With r2SCAN+rVV10 with HSE06 band edges, we obtain for the cubic CrN(100)/TiO2(100) (P42/mnm) interface a valence offset (film less substrate) of 2.00 eV and a conduction offset (film less substrate) of 0.246 eV. Calculations on a vertical ZrSeS/antimonene heterostructure of monolayers with HSE06 with r2SCAN's spin-orbit shift (remark: unreliable, as it has next to no gap) yield a calculated lower sheet's gap of 1.47 eV and a calculated upper sheet's gap of 1.38 eV.